Simulation summary

Formula  Space group  Case  Functional  Density of states within about 0.2 eV of the Fermi level [states/eV per atom]  Mean Fermi velocity [10⁵ m/s]
NiSe2  P-3m1  -  rSCAN  0.439  4.978
Ga2 Hf1 Zn1  P4/mmm, no. 123  with the lattice vectors of TiZnGa2  MS2  0.224  9.518